First-principles data

[a mean-field microkinetic model on optB88-vdW//rev-vdW-DF2 (worse than guessing on published processes)] thermal ALD of Ru on Ru(0001) from Ru(PF3)5, then O2, doses: 10 Pa for 2 s then 100 Pa for 10 s, with 5 s purges (remark: this model missed its lab check; no growth of Ru, with solid RuO2 favoured; that may be false, as this functional puts deposition too far uphill): net per-cycle Ru growth at 100 °C = 0.00 atoms/nm², net per-cycle Ru growth at 200 °C = 0.021 atoms/nm²
[a mean-field microkinetic model on optB88-vdW//rev-vdW-DF2 (worse than guessing on published processes)] RuCl₄/Si₃H₈ thermal ALD process for RuSi on Ru/Si-terminated RuSi(110) (CsCl structure), doses: 10 Pa for 2 s then 100 Pa for 10 s, with 5 s purges (remark: this model missed its lab check; growth from the precursor alone may be false; some by-products' volatility is assumed; self-limited growth, off the film's composition): net per-cycle Ru growth at 100 °C = 4.6 atoms/nm², net per-cycle Si growth at 100 °C = 6.9 atoms/nm², net per-cycle Ru growth at 200 °C = 7.5 atoms/nm², net per-cycle Si growth at 200 °C = 11 atoms/nm²